- YMgSiH (Pnma): r2SCAN+rVV10 volumetric mass density 3.59 g/cm^3, E_coh 3.93 eV/atom, Fermi-level density of states 0.048 per eV per atom